* reduced-density amorphous InGaZnO4 (ρ = 4.75 g cm⁻³), Ga atom (bonded to 4 O at 1.82 to 1.85 Å), defect-free, quenched sample 2: r2SCAN with semicore states (remark: such values missed their lab check; a learned potential made the glass) quadrupole coupling C_Q of ⁷¹Ga 11.2 MHz
* amorphous Ga2O3, Ga atom (bonded to 4 O; to 6 O without the defect; 2.93 Å from the defect) at interstitial H (charge +1; as a hydroxyl; nearest metals Ga at 2.5 Å, Ga at 2.6 Å, Ga at 2.9 Å, Ga at 3.0 Å and Ga at 3.3 Å): r2SCAN (remark: such values missed their lab check; a learned potential made the glass) quadrupole coupling C_Q of ⁷¹Ga -20.9 MHz, field-gradient asymmetry η 0.61